{"formula": "Be(N3)Cl", "sg": "Pnna", "xc": "r2SCAN+rVV10", "density [g/cm^3]": 1.61, "signed distance to the hull of all other phases (positive above) [meV per atom]": 324, "cohesive energy [eV/atom]": 4.34}
{"formula": "K2PdAs", "sg": "Cmcm", "xc": "DFT-PBEsol", "E_form [eV/atom]": -0.37}
{"formula": "Ca2MgPd2", "sg": "C2/m", "xc": "DFT (r2SCAN)", "cell volume per atom [Å³/atom]": 23.5}
{"formula": "CsInH4", "sg": "R3m", "xc": "DFT (r2SCAN)", "density [g/cm^3]": 3.07, "signed distance to the hull of all other phases (positive above) [meV per atom]": 49, "cohesive energy [eV/atom]": 2.20}
{"formula": "LiCa2C3H", "sg": "P4/mbm", "xc": "DFT (r2SCAN)", "density [g/cm^3]": 2.38, "signed distance to the hull of all other phases (positive above) [meV per atom]": -44, "cohesive energy [eV/atom]": 4.80}
{"formula": "AgBiSe2", "sg": "I41/amd", "xc": "r2SCAN+rVV10", "density [g/cm^3]": 8.03, "signed distance to the hull of all other phases (positive above) [meV per atom]": 46, "cohesive energy [eV/atom]": 3.06, "lab value": "AgBiSe2 (P-3m1): density 7.95 g/cm³ (300 K, X-ray density)"}
{"formula": "PbBiO2Cl", "sg": "Cmcm", "xc": "hybrid DFT (HSE06)", "remark": "without LO-TO splitting", "ω_max(Γ) [cm-1]": 552}
{"formula": "Ti2NbGaB4", "sg": "P3m1", "xc": "DFT-PBE", "cell volume per atom [Å³/atom]": 10.9}
{"formula": "ThAsS", "sg": "P4/nmm", "xc": "r2SCAN+rVV10", "net magnetization [μB/atom]": 0.00}
{"formula": "CuGe2P3", "sg": "Cc", "xc": "hybrid DFT (HSE06)", "computed minimum direct band gap [eV]": 1.07, "density [g/cm^3]": 4.34, "signed distance to the hull of all other phases (positive above) [meV per atom]": -23, "lab value": "CuGe2P3 (E1, F-43m): optical gap 0.9 eV (powder, 300 K, diffuse reflection); CuGe2P3 (phase not stated): density 4.318 g/cm³"}
{"formula": "hexagonal K2SiF6", "sg": "P63mc", "xc": "DFT (r2SCAN)", "static dielectric constant ε0": 5.5}
{"formula": "cubic CdO2", "xc": "r2SCAN with independent particles and HSE06's gap", "IPA optical dielectric constant": 3.60, "reciprocal dispersive power": 22.0, "polarization-dependent absorption edge shift [eV]": 0.00, "maximum theoretical power conversion efficiency (PCE) of a solar absorber layer 500 nm thick [%]": 2.5, "abs. coeff. (589 nm) [per μm]": 0.00}
{"formula": "Li2PdSn", "sg": "F-43m", "xc": "DFT (r2SCAN)", "E_form [eV/atom]": -0.59}
{"formula": "CsIF2", "sg": "P4/mmm", "xc": "r2SCAN+rVV10", "cell volume per atom [Å³/atom]": 28.0}
{"formula": "LiMgRhAl", "sg": "F-43m", "xc": "DFT (r2SCAN)", "net magnetization [μB/atom]": 0.00}
{"formula": "PaO(IO4)", "sg": "P212121", "xc": "DFT (r2SCAN)", "computed band gap [eV]": 2.92}
{"formula": "Lu3SnC", "sg": "Pm-3m", "xc": "DFT (r2SCAN)", "cell volume per atom [Å³/atom]": 21.1}
{"formula": "NaICl4", "sg": "I4/mcm", "xc": "r2SCAN, of the electrons alone, at long wavelengths", "refractive index n": 1.979, "optical birefringence": 0.300}
{"formula": "RbNaPb2O3", "sg": "R32", "case": "temperature: 300, carriers: holes, doping: 19", "xc": "AMSET in r2SCAN with spin-orbit coupling", "μp at room temperature from AMSET [cm²/Vs]": 16, "AMSET-predicted Seebeck coefficient α at nh = 10¹⁹ cm⁻³ and T = 300 K [uV/K]": 274, "peak thermoelectric power factor (PF) for holes calculated with AMSET at room temperature [μW/(cm K²)]": 5.2}
{"formula": "NaAgI2", "sg": "P3m1", "xc": "DFT (r2SCAN)", "cell volume per atom [Å³/atom]": 35.2}
{"formula": "Sc2Ta4O2Se11", "sg": "P-1", "xc": "r2SCAN+rVV10", "cell volume per atom [Å³/atom]": 23.2}
{"formula": "DyRh3B2", "sg": "P6/mmm", "xc": "DFT (r2SCAN)", "shear modulus [GPa]": 114, "tensile modulus [GPa]": 294}
{"formula": "AgInS2", "sg": "R-3m", "xc": "DFT (r2SCAN)", "E_form [eV/atom]": -0.53}
{"formula": "hexagonal BaZrSe3", "sg": "P63/mmc", "xc": "hybrid DFT (HSE06)", "computed minimum direct band gap [eV]": 0.07}
{"formula": "Ba2AuH2", "sg": "I4/mmm", "xc": "DFT (r2SCAN)", "net magnetization [μB/atom]": 0.00}
{"formula": "CaYIr4", "sg": "F-43m", "xc": "anisotropic Eliashberg theory in PBEsol", "anisotropic Eliashberg Tc [K]": 10.6}
{"formula": "RbNa3Mg4F12", "sg": "Pmn21", "xc": "DFT (r2SCAN)", "net magnetization [μB/atom]": 0.00}
{"formula": "HoCuSnCl6", "sg": "P3", "xc": "DFT (r2SCAN)", "high-frequency relative permittivity": 3.35, "frequency of the lowest-lying optic mode at the zone centre [cm-1]": 48, "highest phonon frequency at Γ with the non-analytical term correction [cm-1]": 297, "average polar-mode frequency ⟨ω⟩ [cm-1]": 96}
{"formula": "LiZn2GaO4", "sg": "Pmn21", "xc": "hybrid DFT (HSE06)", "computed minimum direct band gap [eV]": 3.71, "density [g/cm^3]": 4.95, "signed distance to the hull of all other phases (positive above) [meV per atom]": 0}
{"formula": "MgMnI6", "sg": "R3", "xc": "r2SCAN+rVV10", "maximum eigenvalue of the hole effective-mass tensor [m0]": 1.74, "VB1–VB2 splitting at the VBM [eV]": 0.05, "closest approach in energy of the next band to the lowest conduction band in the vicinity of the CBM [eV]": 0.09, "minimum energy spacing between the highest and second-highest valence bands near the band edge [eV]": 0.00}
{"formula": "Na2TlAs", "sg": "Fm-3m", "xc": "DFT (r2SCAN)", "net magnetization [μB/atom]": 0.00}
{"formula": "BaLa3O2", "sg": "R-3m", "xc": "DFT (r2SCAN)", "maximum local magnetic moment [Bohr magnetons]": 0.30, "net magnetization [T]": 0.00, "magnitude of the spin polarisation of the Fermi-level density of states [%]": 0.0, "energy of the lowest non-ferromagnetic order relative to the ferromagnetic state [meV per magnetic atom]": -4}